Calculated properties

An O atom (bonded to 1 In, 1 Ga and 1 Zn; 2.50 Å from the defect) at an O vacancy holding one H (charge -1; as H on metal; the missing O was bonded to 1 In, 1 Ga and 1 Zn; nearest metals Ga at 1.6 Å, In at 2.2 Å, Zn at 2.9 Å, In at 3.3 Å and In at 3.5 Å) in In-Ga-Zn oxide (amorphous, 5:1:6 metal atomic ratio) was studied in r2SCAN meta-GGA (remark: not checked against measurements; a learned potential made the glass; it may ionize in a larger cell; metals trap two of the electrons, and in HSE06 such forms are almost never as stable as charge +1; without the cell's charged background, about 0.2 eV higher per unit of positive charge; with the core hole its sign may differ), where its initial-state O 1s binding-energy shift (relative to its element's mean in the defect-free film) equals 0.10 eV and its initial-state O 1s binding-energy shift (relative to the same atom without the defect) equals -0.24 eV.

An O atom (bonded to 2 In and 1 Ga; 3.59 Å from the defect) at interstitial H (charge -1; as a hydroxyl; nearest metals Zn at 2.3 Å, Zn at 2.5 Å, Ga at 2.6 Å, Zn at 2.6 Å and Ga at 2.7 Å) in InGaZnO4 in the amorphous phase was studied in r2SCAN meta-GGA (remark: not checked against measurements; a learned potential made the glass; metals trap two of the electrons, and in HSE06 such forms are almost never as stable as charge +1; without the cell's charged background, about 0.2 eV higher per unit of positive charge; with the core hole its sign may differ), where its initial-state O 1s binding-energy shift (relative to its element's mean in the defect-free film) equals -0.05 eV and its initial-state O 1s binding-energy shift (relative to the same atom without the defect) equals 0.54 eV.